formula	system	theory	remark	result
amorphous Ta3N5	reaction Ta-N + H2S → Ta-SH + H-N of one molecule with one Ta-N bond, at the bond with the lowest transition state found	rev-vdW-DF2 on r2SCAN+rVV10 geometries	barely checked against measurements; a learned potential made the glass; probably about 0.2 eV too low, to judge by coupled cluster on molecules; the search is unsure in glasses with a metal; the molecule may have easier ways to react; the attacked bond doesn't fully break	activation energy relative to the molecule's lowest-energy state next to the bond 0.35 eV
α-cristobalite SiO<sub>2</sub>(101) with 4.9 Q3 silanols (single Si-OH) per nm²	reaction O-H* + Co(EtCp)2 → O-Co(EtCp)* + EtCpH (first ligand exchange), A = 1.63 nm² per surface cell	HSE06-D3(BJ)//r2SCAN+rVV10	r2SCAN+rVV10 missed its lab check on barriers; a spin crossing wasn't calculated; its electronic state is in doubt	E<sub>a</sub> (relative to the adsorbed state) 1.28 eV; transition-state energy relative to the separated reactants 0.32 eV; activation energy of the reverse reaction starting from the adsorbed products 0.51 eV; overall energy barrier including desorption (largest rise from any state to a later one) 1.28 eV